{"compound": "stack of α-In2Se3 (fourfold side down), α-In2Se3 (fourfold side up) and α-In2Se3 (fourfold side down) (bottom to top) in AbBcA BcAaB AbBcA stacking", "system": "stacking sequence read from the bottom up, capital letters denote anions", "method": "r2SCAN+rVV10", "remark": "not checked against measurements", "valence band maximum relative to the vacuum above (at 0.30 of the way from Γ to M) [eV]": -6.665, "share of the valence band maximum on layer 1 from the bottom [%]": 50, "share of the valence band maximum on layer 2 from the bottom [%]": 50, "share of the valence band maximum on layer 3 from the bottom [%]": 0.00, "conduction band minimum relative to the vacuum above (at Γ) [eV]": -5.803, "share of the conduction band minimum on layer 1 from the bottom [%]": 15}
{"compound": "a 4-layer stack of MoS2 in AbA BcB CaC AbA stacking", "system": "sites lettered from the bottom, anions in capitals", "method": "optB86b-vdW", "remark": "not checked against measurements", "valence band maximum relative to the vacuum above [eV]": -5.595, "conduction band minimum relative to the vacuum above [eV]": -4.595}
{"compound": "5-layer stack of WS2 in AbA CaC AcA BaB AbA stacking", "system": "stacking sequence read from the bottom up, capital letters denote anions", "method": "rev-vdW-DF2", "remark": "not checked against measurements", "valence band maximum relative to the vacuum above [eV]": -5.312, "conduction band minimum relative to the vacuum above [eV]": -4.258}
{"compound": "4-layer stack of H-MoTe2 in AbA BcB CaC BcB stacking", "system": "stacking sequence read from the bottom up, capital letters denote anions", "method": "rev-vdW-DF2", "remark": "not checked against measurements", "valence band maximum relative to the vacuum above [eV]": -4.973, "conduction band minimum relative to the vacuum above [eV]": -4.137}
{"compound": "a 5-layer stack of WSe2 in AbA CaC AbA BcB CaC stacking", "system": "sites lettered from the bottom, anions in capitals", "method": "rev-vdW-DF2", "remark": "not checked against measurements", "valence band maximum relative to the vacuum above [eV]": -5.168, "conduction band minimum relative to the vacuum above [eV]": -4.133}